| Compound | Space group | Method | Incompressibility [GPa] |
|---|---|---|---|
| Cd2GeSiN4 | I-4 | MACE-MPA-0+D3(BJ) (machine-learned potential) | 159 |
| tetragonal K3O4Cl | I4/mmm, tetragonal | PBEsol | 22 |